First-principles data

- CrOCl, 2D slab, in-plane strain: +2.4%, biaxial: RPBE+U maximum local spin moment 3.038 μ_B, E_strain 11.18 meV atom⁻¹, mean in-plane 2D stress (positive = tensile) 3.450 N/m
- NiSn8Sb [C222]: DFT-PBEsol (remark: doubtful) density of states N(E) averaged over approximately EF ± 0.2 eV 0.517 states/eV per atom
- Ge2SnC3 [P3m1]: MACE-MPA-0 (machine-learned potential) atomic volume 14.0 A^3/atom
- AlAu2 [#194]: r2SCAN+rVV10 density of states N(E) averaged over approximately EF ± 0.2 eV 0.218 states/eV per atom
- MoCr2O9 [#164]: DFT-PBE atomic volume 12.5 A^3/atom
- B20 NiSi: r2SCAN+rVV10 density of states N(E) averaged over approximately EF ± 0.2 eV 0.322 states/eV per atom
- CrMnSb2 [Pnnm]: SevenNet-l3i5 (machine-learned potential) bulk modulus 70 GPa
- GeSi2 [#156], +2% uniaxial deformation along [0001]: DFT (r2SCAN) electron effective mass 0.28 m_e
- SnO [#36], pressure: 1 GPa: PBE+D3(BJ) electron effective mass 0.26 m_e
- TiInCs2H6 [#225]: MACE-MPA-0 (machine-learned potential) bulk modulus 23 GPa
- Ga3In3P5As [#156]: PBE0@PBE computed band gap 1.42 eV
- Ge5Sn3 [#156], (11-20) biaxial strain, ε∥ = -3%, ε⊥ = 0: GFN1-xTB (tight binding) E_strain 24.36 meV atom⁻¹, half-trace of the in-plane stress tensor (compression negative) -5.044 GPa
- Y2Mg3P4 [#215], with the lattice vectors of Mg3Y2As4: DFT (r2SCAN) electron effective mass 0.47 m_e
- PbPdAg2O4 [#119], pressure: 1.5 GPa: DFT-PBE density of states N(E) averaged over approximately EF ± 0.2 eV 0.459 states/eV per atom
- AlInPAs [#25], ε = +1% along [001], all other strain components zero: DFT-PBEsol (remark: doubtful) ε(0) 13.3
- zinc-blende GaAs [F-43m], -3% biaxial strain in the (001) plane, other dimensions held: GW (G₀W₀@PBEsol) computed band gap 1.29 eV; vs lab value: unstrained GaAs (F-43m): band gap = 1.35 eV (direct)
- Y2ScAlN4 [R-3m], +1.5% biaxial strain in the (10-10) plane: RPBE (remark: doubtful: it includes the strain energy of another functional's geometry) E_strain 0.223 meV atom⁻¹
- Li2TaNbO6 [C2], +1.5% uniaxial strain along [010]: DFT-PBE (remark: doubtful) electron effective mass 3.62 m_e
- Zn3CdO4 [#8]: MACE-MPA-0 (machine-learned potential) lowest zone-center optical phonon frequency (negative if imaginary) 46.06 cm^-1
- fluorite-type PtAl2 [Fm-3m], on the lattice of PtGa2: DFT-PBEsol second-order elastic constant C44 46.03 GPa, ν (Hill average) 0.358, aggregate compressional wave velocity VP 4.829 km s⁻¹, vt (polycrystal) 2.271 km s⁻¹, elastic-constant Debye temperature TD 293.8 K
- Mo2SSe3, 2D slab, in-plane strain: +1.6%, biaxial: DFT (LDA) E_strain 7.216 meV atom⁻¹, mean in-plane 2D stress (positive = tensile) 2.305 N/m
- FeBiO3 [#161], (0001) biaxial strain, ε∥ = -1.5%, ε⊥ = 0: DFT (r2SCAN) (remark: not the ground state) density of states N(E) averaged over approximately EF ± 0.2 eV 0.340 states/eV per atom, spin polarization around the Fermi energy -39.13 %, maximum local spin moment 3.597 μ_B; vs lab value: unstrained FeBiO3 (R3c): ordered moment = 3.75 μB (for Fe)
- LaMn2Li3 [P6/mmm]: DFT-PBE density of states N(E) averaged over approximately EF ± 0.4 eV 0.759 states/eV per atom, maximum local spin moment 3.568 μ_B
- InSbSeTe2, 2D slab: optB88-vdW enthalpy of formation -0.19 eV/atom
- HgZnTe2 [#160], (0001) biaxial strain, ε = -2%: DFT-PBE perpendicular strain ε⊥ along the (0001) normal 1.374 %
- monoclinic CuF2 [P21/c], -3% uniaxial strain along [001]: DFT-PBE (remark: not the ground state; doubtful) mean lateral strain ε_lat 1.574 %
- Zn4MgS5 [#160]: DFT-PBE atomic volume 20.8 A^3/atom
- NbCr2C3 [#164]: SevenNet-0 (machine-learned potential) bulk modulus 306 GPa
- BiAgAuPd [#166]: PET-MAD-S 1.6 (machine-learned potential) atomic volume 19.3 A^3/atom
- Sn2CGe [P3m1]: DFT-PBE (remark: doubtful) density of states N(E) averaged over approximately EF ± 0.2 eV 0.214 states/eV per atom, avg. Fermi velocity vF 3.980 10⁵ m/s
- T2-Al2MgC2: revPBE+D3(BJ) enthalpy of formation -0.16 eV/atom
- PbCaF4 [#129]: r2SCAN+D3(BJ) atomic volume 15.1 A^3/atom